Calculated properties

2H-ZnS, -3% biaxial strain in the (11-20) plane; PBEsol on HSE06 bands + spin-orbit coupling; orientation-averaged electron mobility at 300 K 464.3 cm² V⁻¹ s⁻¹; average electron mobility μe parallel to the strain plane at 300 K 446.4 cm² V⁻¹ s⁻¹; electron mobility perpendicular to the strained plane at 300 K 500.0 cm² V⁻¹ s⁻¹; direction-averaged hole drift mobility at 300 K 58.83 cm² V⁻¹ s⁻¹; μp (∥ strained plane, avg., 300 K) 67.50 cm² V⁻¹ s⁻¹; 300 K hole mobility in the direction normal to the strained plane 41.50 cm² V⁻¹ s⁻¹ [experiment: unstrained ZnS (phase not stated): electron mobility 180 cm²/(V s) (300 K, high purity), hole mobility 10 cm²/(V s) (300 K, high purity)]